Simulation summary

Q: What does r²SCAN+rVV10 give for the reaction Si-Si + CH3OH → Si-OCH3 + H-Si of one molecule with one Si-Si bond in hydrogenated amorphous Si network (H12Si108) in which 10% of the atoms are H (cleaving one typical 2.38 Å bond, attacked Si 4-fold and leaving Si 4-fold coordinated by Si, angles to the bond at the leaving atom 96°, 110° and 131°) (remark: not checked against measurements; a learned potential made the glass; some cells of the glass have a lower form)?
A: The initial-state energy (molecule next to the bond) referenced to the free gas and the bare glass is -0.12 eV.

Task: estimate the rev-vdW-DF2 on r²SCAN+rVV10 geometries result for the reaction Si-O + NH3 → Si-NH2 + H-O of one molecule with one Si-O bond in a-SiO2 after densification (local geometry of one site selected for a low transition state: Si–O 1.65 Å, Si–O–Si 123°, 4 O nearest neighbours at the attacked Si, 2 Si at the leaving O) (remark: not checked against measurements; the glass is a bond-switching model).
Answer: initial-state energy (molecule next to the bond) referenced to the free gas and the bare glass -0.44 eV

Q: What does rev-vdW-DF2 on r²SCAN+rVV10 geometries give for the reaction Zn-O + CH3OH → Zn-OCH3 + H-O of one molecule with one Zn-O bond in non-crystalline InGaZnO4 (at one 1.97 Å bond between the attacked Zn (bonded to 4 O) and the leaving O (bonded to 2 Zn and 2 In, at 84°, 113° and 166° to the bond), selected for its low transition state) (remark: not checked against measurements; a learned potential made the glass; other bonds change too; the search is unsure in glasses with a metal)?
A: The initial-state energy (molecule next to the bond) referenced to the free gas and the bare glass is 1.17 eV.

Q: What does r²SCAN+rVV10 give for the reaction Ge-Se + CH3OH → Ge-OCH3 + H-Se of one molecule with one Ge-Se bond in non-crystalline GeSe (local geometry of one site selected for a low transition state: Ge–Se 2.36 Å, Ge–Se–Ge 97°, 4 Se nearest neighbours at the attacked Ge, 2 Ge at the leaving Se) (remark: not checked against measurements; a learned potential made the glass)?
A: The initial-state energy (molecule next to the bond) referenced to the free gas and the bare glass is -0.77 eV.

Q: What does r²SCAN+rVV10 give for the reaction Si-N + CH3OH → Si-OCH3 + H-N of one molecule with one Si-N bond in amorphous SiOCN containing 11 atomic percent hydrogen (modeled as Si40O40N18C10H14) (cleavage of one 1.74 Å bond selected for a low-lying TS, attacked Si coordinated to 1 O and 3 N, departing N to 3 Si at 110° and 115° relative to the cleaved bond) (remark: not checked against measurements; the glass is a bond-switching model)?
A: The initial-state energy (molecule next to the bond) referenced to the free gas and the bare glass is -0.80 eV.

Task: estimate the PBE0-D3(BJ) on r²SCAN+rVV10 geometries result for the reaction Si-O + CH3OH → Si-OCH3 + H-O of one molecule with one Si-O bond in amorphous SiO2 with one OH group to six Si (modelled as Si36O75H6) (at one 1.63 Å bond picked for a low transition state, with the attacked Si bonded to 4 O, and the leaving O to 2 Si at an angle of 136° to the bond) (remark: not checked against measurements; the glass is a bond-switching model; other bonds change too).
Answer: initial-state energy (molecule next to the bond) referenced to the free gas and the bare glass -0.18 eV

Q: What does r²SCAN+rVV10 give for the reaction Si-O + HBr → Si-Br + H-O of one molecule with one Si-O bond in B/P co-doped amorphous silica (3 B and 2 P per 14 Si, Si28B6P4O75 supercell) (for one representative 1.61 Å Si–O bond, attacked Si coordinated by 4 O, leaving O by 2 Si, Si–O–Si angle 150°) (remark: not checked against measurements; the glass is a bond-switching model)?
A: The initial-state energy (molecule next to the bond) referenced to the free gas and the bare glass is -0.38 eV.

Task: estimate the r²SCAN on r²SCAN+rVV10 geometries result for the reaction Ge-S + HCl → Ge-Cl + H-S of one molecule with one Ge-S bond in non-crystalline GeS2 (for one representative 2.21 Å Ge–S bond, attacked Ge coordinated by 4 S, leaving S by 2 Ge, Ge–S–Ge angle 98°) (remark: not checked against measurements; a learned potential made the glass).
Answer: initial-state energy (molecule next to the bond) referenced to the free gas and the bare glass 0.50 eV

Task: estimate the PBE0-D3(BJ) on r²SCAN+rVV10 geometries result for the reaction Sn-O + H2O → Sn-OH + H-O of one molecule with one Sn-O bond in non-crystalline ZnSnO3 (a single bond of length 2.02 Å selected for low TS energy, target Sn bound to 5 O, departing O bound to 1 Zn plus 2 Sn at 117° and 141° from the bond) (remark: not checked against measurements; a learned potential made the glass; other bonds change too; the search is unsure in glasses with a metal; the energy may include a settling of the glass).
Answer: initial-state energy (molecule next to the bond) referenced to the free gas and the bare glass -0.12 eV

Q: What does r²SCAN+rVV10 give for the reaction Si-O + HCl → Si-Cl + H-O of one molecule with one Si-O bond in non-crystalline Hf2Si2O5N2 (one representative site, d(Si–O) = 1.67 Å, ∠Si–O–Si = 129°, attacked Si bound to 2 O + 2 N, leaving O to 2 Si) (remark: not checked against measurements; a learned potential made the glass; other bonds change too; the search is unsure in glasses with a metal)?
A: The initial-state energy (molecule next to the bond) referenced to the free gas and the bare glass is 1.47 eV.

Task: estimate the rev-vdW-DF2 on r²SCAN+rVV10 geometries result for the reaction Si-H + H2 → Si-H + H2 of one molecule with one Si-H bond in silicon-rich amorphous SiN:H network in which H makes up 13% of the atoms (Si52N56H16 cell) (typical Si–H bond of 1.49 Å, attacked Si: 1 H, 1 N, 2 Si, leaving H: 1 Si) (remark: not checked against measurements; the glass is a bond-switching model).
Answer: initial-state energy (molecule next to the bond) referenced to the free gas and the bare glass 0.46 eV

Task: estimate the r²SCAN+rVV10 result for the reaction Ca-O + NH3 → Ca-NH2 + H-O of one molecule with one Ca-O bond in amorphous CaMgSi2O6 (at one 2.44 Å bond picked as typical, with the attacked Ca bonded to 5 O, and the leaving O to 1 Si, 1 Mg and 2 Ca at angles of 90°, 95° and 123° to the bond) (remark: not checked against measurements; a learned potential made the glass; the search is unsure in glasses with a metal).
Answer: initial-state energy (molecule next to the bond) referenced to the free gas and the bare glass 0.28 eV

Task: estimate the rev-vdW-DF2 on r²SCAN+rVV10 geometries result for the reaction Si-O + NH3 → Si-NH2 + H-O of one molecule with one Si-O bond in non-crystalline TiSi2O6 (for one representative 1.61 Å Si–O bond, attacked Si coordinated by 4 O, leaving O by 2 Si, Si–O–Si angle 134°) (remark: not checked against measurements; a learned potential made the glass; other bonds change too; the search is unsure in glasses with a metal; counted from a lower form of the glass).
Answer: initial-state energy (molecule next to the bond) referenced to the free gas and the bare glass -0.83 eV

Task: estimate the rev-vdW-DF2 on r²SCAN+rVV10 geometries result for the reaction Si-O + NH3 → Si-NH2 + H-O of one molecule with one Si-O bond in B-doped silica glass with B/Si = 4/15 (simulated as Si30B8O72) (for one representative 1.61 Å Si–O bond, attacked Si coordinated by 4 O, leaving O by 2 Si, Si–O–Si angle 144°) (remark: not checked against measurements; the glass is a bond-switching model).
Answer: initial-state energy (molecule next to the bond) referenced to the free gas and the bare glass -0.38 eV

Q: What does rev-vdW-DF2 on r²SCAN+rVV10 geometries give for the reaction As-As + H2 → As-H + H-As of one molecule with one As-As bond in non-crystalline As2Se3 (at one 2.54 Å bond picked for a low product, with the attacked As bonded to 2 Se and 1 As, and the leaving As to 2 Se and 1 As at angles of 84° and 114° to the bond) (remark: not checked against measurements; a learned potential made the glass)?
A: The initial-state energy (molecule next to the bond) referenced to the free gas and the bare glass is 0.05 eV.

Q: What does rev-vdW-DF2 on r²SCAN+rVV10 geometries give for the reaction Ta-O + HBr → Ta-Br + H-O of one molecule with one Ta-O bond in non-crystalline Ta2O5 (for one 2.01 Å Ta–O bond chosen for its low-energy transition state, attacked Ta coordinated by 5 O, leaving O by 3 Ta, Ta–O–Ta angles 100° and 141° to that bond) (remark: not checked against measurements; a learned potential made the glass; the search is unsure in glasses with a metal)?
A: The initial-state energy (molecule next to the bond) referenced to the free gas and the bare glass is 0.39 eV.